Computed values

Zn4STe3 [#156] by DFT (PBEsol) → cell volume per atom 25.7 Å³ per atom
LiCuGa2SeS3 [#8] by r2SCAN meta-GGA → cell volume per atom 19.8 Å³ per atom
La2Lu4CuAg [#107] by DFT (PBEsol) → cell volume per atom 26.1 Å³ per atom
Ti2CuSn [#123] by AM05 → cell volume per atom 16.0 Å³ per atom